{"compound": "reconstructed bare β-Si3N4(0001)", "system": "one impact of a neutral 25 eV Cl atom, normal incidence, impact parameters 1.78 Å to N (0.8 Å deep) and 0.46 Å to Si (1.9 Å deep), slab at 0 K, depth measured from the topmost host atom, positive inward", "method": "r2SCAN molecular dynamics", "remark": "one trajectory, not a mean", "ΔPE at 40.2 fs [eV]": 12.45, "ΔPE at 57.7 fs [eV]": 14.24, "ΔPE at 140.1 fs [eV]": 6.90, "ΔPE at 293.2 fs [eV]": 2.96, "ΔPE at 461.6 fs [eV]": 0.99, "ΔPE at 632.8 fs [eV]": -0.15}
{"compound": "Si0.5Ge0.5(100)-2×1 passivated with one chlorine atom per dimer atom", "system": "one impact of a neutral 50 eV Ar atom, 75° from the surface normal, b = 1.96 Å from Cl (2.0 Å above the top) and b = 1.78 Å from Cl (1.9 Å above the top), T_slab = 0 K, depth below the uppermost host atom, negative above", "method": "r2SCAN molecular dynamics", "remark": "one trajectory, not a mean", "ΔPE at 137.9 fs [eV]": 1.66, "ΔPE at 178.7 fs [eV]": 1.87, "ΔPE at 514.7 fs [eV]": 1.05}
{"compound": "monoclinic HfO2 (-111) surface, originally unterminated, in which S replaces O at 3.1 per square nanometre", "system": "recoil ejection of S from the surface, outward normal impulse on an outermost sulfur atom bound to the surface via 2 hafnium neighbors, recoil energy 7.964 eV, one trajectory in a 1.31 nm² simulation cell at 0 K", "method": "r2SCAN molecular dynamics", "ΔPE at 95.75 fs [eV]": 6.74}